When NiCp(NO) adsorbed on Ni/Si-terminated NiSi(111) is calculated with rev-vdW-DF2, the minimum adsorbate–surface Ni–Si distance is 2.31 Å, the minimum Ni(ads)-Ni(surf) bond distance is 2.65 Å, the minimum adsorbate–surface N–Si distance is 1.80 Å, the minimum adsorbate–surface O–Si distance is 1.79 Å, the r_max(Ni–C), adsorbate-internal bonds is 2.15 Å and the longest C-C bond length in the adsorbate is 1.45 Å.
When Ni(tmeda)Cl adsorbed on Si-terminated NiSi2(111) (tmeda: tetramethylethylenediamine) is calculated with rev-vdW-DF2, the minimum adsorbate–surface Ni–Si distance is 2.29 Å, the minimum Ni(ads)-Ni(surf) bond distance is 2.39 Å, the minimum adsorbate–surface N–Si distance is 2.20 Å, the minimum adsorbate–surface Cl–Si distance is 2.22 Å, the r_max(C–N), adsorbate-internal bonds is 1.49 Å and the internal C-C bond length of the adsorbate is 1.52 Å.
When Ni(cyclo[CCHCHCHCH])(CH2CHCH2) adsorbed on Ni-terminated δ-Ni2Si(100) (axes b < a < c) is calculated with rev-vdW-DF2, the minimum adsorbate–surface Ni–Si distance is 2.34 Å, the minimum Ni(ads)-Ni(surf) bond distance is 2.62 Å, the minimum adsorbate–surface C–Ni distance is 2.04 Å, the longest C-C bond length in the adsorbate is 1.48 Å and the r_max(Ni–C), adsorbate-internal bonds is 2.02 Å.